Simulation summary

Compound, Functional, Remark, Nb-Br separation at the saddle point for the dissociating bond [Å], Br-Si separation at the saddle point for the nascent bond [Å], "abs(ν_imag) at the TS, rigid slab [cm-1]", net atomic Bader charges summed over the adsorbate in the transition state [e], ΔE_ZPE‡ for the forward reaction [eV]
conversion of adsorbed NbBr5 and adsorbed SiH3 into adsorbed NbBr4 and adsorbed SiH3Br on Si-terminated NbSi2(10-12), rev-vdW-DF2, "the surface itself rearranges; the barrier may be too low, as DFT didn't follow the whole path", 3.37, 2.74, 30, -1.23, -0.02